Computed values

We ran GW (G0W0 from r2SCAN) on hexagonal CaO3Pt (P63mc, No. 186) and found that its computed energy band gap is 3.92 eV.
When cubic As4Sn3 (P-43m, No. 215) (under 3 GPa) is calculated with LDA, the computed energy band gap is 0.35 eV.
When orthorhombic RhRu3 (Pmm2, No. 25) is calculated with LDA, the volume per atom is 13.2 Å³/atom.
We ran PBEsol on tetragonal CoGeRh2 (I4/mmm, No. 139) and found that its single-crystal elastic constant C12 is 179.3 GPa, its single-crystal elastic constant C13 is 207.4 GPa, its single-crystal elastic constant C33 is 314.6 GPa, its single-crystal elastic constant C44 is 120.2 GPa, its max. atomic spin moment ms is 1.648 Bohr magnetons and its ν (Hill average) is 0.336.
When C16H11ClO (P1) is calculated with rVV10, the directionally averaged hole effective mass (harmonic mean) is 2.542 m₀.
We ran AM05 on orthorhombic Al2Ta (Fddd, No. 70) and found that its computed energy band gap is 0.00 eV.
We ran HSE06 on trigonal Mo2O8Zr (P-3m1, No. 164) and found that its computed minimum direct energy gap is 4.625 eV.
We ran SG4 on rhombohedral Ag2AuCdSc4 (R-3m, No. 166) and found that its density of electronic states g(E) within roughly 0.2 eV on either side of the Fermi level is 0.877 states/eV per atom.
When ScNiO3 (Pnma) (no spin) is calculated with PBEsol, the ΔE relative to the ferromagnetic (FM) start is 21.07 meV per Ni atom.
When D022 Pt3V (I4/mmm, No. 139) (FM spin arrangement) is calculated with WC, the density of electronic states g(E) within roughly 0.4 eV on either side of the Fermi level is 0.940 states/eV per atom, the spin polarization ratio near the Fermi energy is 18.19 % and the max. atomic spin moment ms is 0.490 Bohr magnetons. In the lab, Pt3V (phase not stated) shows an ordered moment of 1 μB (for V, 1.7 K, atomically ordered).
When Sn6S5 (C2/m) (-0.8% uniaxial strain along [001]) is calculated with r2SCAN, the maximum first-shell bond length around sulfur is 3.384 Å and the average transverse strain is 0.341 %.
We ran rVV10 on triclinic C6H6N4O2 (P-1, No. 2) ((100)-plane biaxial strain: -2%) (remark: doubtful) and found that its electron effective mass is 3.46 m₀.